Calculated properties

optB88-vdW//r2SCAN+rVV10 predicts that the reaction O-H* + MoO2Cl2 → O-MoO2Cl* + HCl at a full inhibitor layer of HCOOH (bound by HCOOH + OH* → CHO2* + H2O; 4.5 per nm²), less one molecule per cell, on amorphous Al2O3 surface with an OH density of 7.2 nm⁻² (1.11 nm² supercell) (remark: not checked against measurements; an unconfirmed saddle; one patch of a glass that a learned potential made; the slab has a lower form) has a transition-state energy relative to the separated reactants of 0.24 eV and an activation barrier relative to the adsorbed state of 1.18 eV.

HISS predicts that tungsten replacing gallium (W_Ga) in wurtzite GaN [P63mc] (μ_tot(q = +2) = 1 μB, μ_tot(q = +1) = 2 μB) has a generalized coordinate change ΔQ, charge states +2/+1 of 1.34 amu^½ Å and a maximum atomic displacement between charge states +2 and +1 of 0.09 Å.

HSE06-D3(BJ)//r2SCAN+rVV10 predicts that the reaction PH2(tBu) → C4H10P* + H* (by P-H scission, with the H going to the surface's N or O, opening one of the surface's Si-N bonds; PH2(tBu) = (tert-butyl)phosphine) on amorphous Si2N2O surface terminated with 1.7 NH2, 3.4 OH and 3.4 NH groups per nm² (1.18 nm² supercell) (remark: r2SCAN+rVV10 missed its lab check on barriers; its edge-sharing tetrahedra may be unusually reactive; one patch of a glass that a learned potential made; the slab has a lower form) has an activation barrier relative to the adsorbed state of 1.75 eV and a transition-state energy relative to the separated reactants of 1.11 eV.

HSE06 on r2SCAN+rVV10 geometries predicts that polar orthorhombic (Pca21) Hf0.5Zr0.5O2 with Gd on 6.25% of the cation sites, Si on 3.12% of the cation sites and compensating vacancies on 1.56% of the O sites (stress-free, one quasi-random Zr15Hf14Gd2SiO63 cell, uniform polarization reversal with oxygen crossing the cation planes, through Pbcm) (remark: not checked against measurements) has a ferroelectric switching energy barrier of 163.9 meV per formula unit.

harmonic transition-state theory on r2SCAN+rVV10//rev-vdW-DF2 gives the bond scission of adsorbed Ta(CH3O)5 that gives Ta(CH3O)4* and CH3O* on the Al-terminated (110) surface of Al3Ta (remark: the same calculation in rev-vdW-DF2 missed its lab check on barriers; no saddle, as the path falls straight to the products) a log10(kf/s⁻¹) at 200 °C of 6.3, a log10(kf/s⁻¹) at 300 °C of 7.2, a log10(kf/s⁻¹) at 400 °C of 7.8, a log10 of the reverse rate constant in s⁻¹ at 300 °C, per site at unit coverages of 7.0 and a log₁₀ of the surface reaction probability per collision from the gas phase at 300 °C of 0.0.

r2SCAN ΔSCF on r2SCAN+rVV10 geometries predicts that a surface Ni atom (bonded to 4 Si, and to C and Al of the adsorbate; 0.2 Å above the adsorbate-free surface's top heavy atom) beside reacted AlEt3 (split into C4H10Al (on Ni) and C2H5 (on Si)) on bare NiSi(010), in the setting Pnma, whose b is the shortest axis (coverage 0.89 per nm²) (remark: its lab check passed, but had no case like this; the thin slab distorts; the surface is metastable, as it has a lower form; its calibration, in a metal, may not carry over; other products may be lower) has a Ni 2p3/2 binding energy (referenced to the Fermi level, calibrated to one measured line) of 853.21 eV.

PBEsol predicts that HfO2, tetragonal, S.G. P42/nmc, cation sites 3.12% Sc and 3.12% Ta (zero external stress, random alloy modelled by one Hf30ScTaO64 SQS) (remark: not checked against measurements) has a calculated bandgap energy (counting any defect levels) of 4.00 eV.

HSE06-D3//r2SCAN+rVV10 predicts that MoO2Cl2 on fluorinated monoclinic HfO2(001) with F_br at 7.6 nm⁻² (molecular adsorbate, areal density 0.95 nm⁻²) (remark: not checked against measurements; partly dissociated, with a bond stretched by over 18%; one of several forms of this termination; the surface is metastable, as it has a lower form) has an adsorption energy (negative if bound) of -2.28 eV.

HSE06 on r2SCAN geometries gives a Ga atom (bonded to 4 O at 1.82 to 1.89 Å) (the 3rd highest in coupling of 3 such) in amorphous phase of InGaZnO4 (270 K/ps quench) (pristine structure from quench run 6) (remark: such values missed their lab check; a learned potential made the glass) a nuclear quadrupole coupling constant C_Q of ⁷¹Ga of 11.4 MHz.

rev-vdW-DF2 predicts that an adlayer of atomic Br on Hf/N-terminated HfN(100) (1.03 nm² cell) (remark: not checked against measurements; the surface itself rearranges; at best metastable in rev-vdW-DF2; a forced packing, past saturation; the program warned about an electronic state) has an average formation energy per adsorbed species at 10.7 per square nanometre, relative to Br2 in the gas phase of -1.79 eV.

transition-state theory on optB88-vdW//r2SCAN+rVV10 gives chlorotrimethylsilane adsorbed on pristine Cu(111) (10 Pa gas pressure, 0.88 nm² cell) (remark: not checked against measurements) a log10 of the equilibrium fractional coverage by the intact molecule at 250 °C, ignoring reactions of -6.9.

r2SCAN+rVV10 predicts that the etch step (*Si)2SiF2 + HF(g) + NH3(g) → (*Si)SiF3 + *SiH + NH3(g) (HF breaking the Si-Si back bond, with NH3 as the proton's relay; once the site has reacted with 1 HF) on Si(111) with every top Si atom bearing a single H (1.15 nm² surface cell) (remark: not checked against measurements) has a co-adsorption energy of both molecules before reaction (negative if bound) of -0.97 eV, a net reaction energy including product desorption, relative to the separated reactants of -1.24 eV, a ΔE from separated reactants to adsorbed products, prior to desorption of -1.46 eV and a desorption energy (E_des) of the gas-phase product of 0.22 eV.

ωB97M-V/SMD//B3LYP-D4 gives the aqueous reaction of HF with Zr(OH)3-NHZr(OH)3 (a model cluster for the oxidised surface of zirconium nitride) that breaks the Zr–N bond (plus 3 explicit H2O, etchant conc. 1 M, route beginning with attachment of the incoming group to the metal) (remark: this method missed its lab check; rough, as its top isn't a saddle; the metal has fewer neighbors than in many solids, so may react far more easily than its film; the metal may hold too few waters; ωB97M-V's barriers on metals are below measured ones; forms with a further bridge, which can be much lower, were left out) a ΔG‡(25 °C, largest rise from reactants or any earlier minimum) of 50.2 kJ/mol and a log10 of the reaction rate per bond in 1/s from the Eyring equation at 25 °C with 1 M etchant of 4.0.

BEEF-vdW on rev-vdW-DF2 geometries predicts that an ordered monolayer of the alkyne C8H6 (R-C≡CH → RCC* + ½ H2, R = phenyl) on clean molybdenum (110) surface (Γ = 3.58 molecules nm⁻², 1/cell) (remark: this kind of calculation missed its lab check; such changes were mostly too negative) has a Φ_coated − Φ_uncoated of -0.58 eV.

HSE06 on r2SCAN geometries gives an extra Ca atom in amorphous Si3N4 (charge 0, mean over cells' lowest sites) (remark: not checked against measurements; a learned potential made the glass; the guest binds to a flaw of the glass in some cells) an E_sol vs. isolated Ca atom of -3.67 eV.

r2SCAN+rVV10 gives tetragonal (P42/nmc) HfO2 with Y on 12.5% of the cation sites and compensating vacancies on 3.12% of the O sites, with the dopants clustered on neighbouring sites (stress-free, Hf28Y4O62 cell) (remark: not checked against measurements; the cell is held, and may deform if free) an average ion-clamped dielectric constant ε∞ of 4.64.